DFT results

| Formula | Case | Theory | Remark | ΔBE(Zr 3d) vs. defect-free bulk [eV] | Initial-state component of the zirconium 3d XPS chemical shift, referenced to the defect-free host [eV] | Final-state contribution to the Zr 3d core-level shift relative to the perfect crystal [eV] |
|---|---|---|---|---|---|---|
| m-ZrO2 | O interstitial, charge -2, atom: Zr with 8 O at 2.06 to 2.39 Å, 2.1 Å from the defect | r²SCAN ΔSCF | such values missed their lab check, which had only other elements | -0.60 | -0.51 | -0.09 |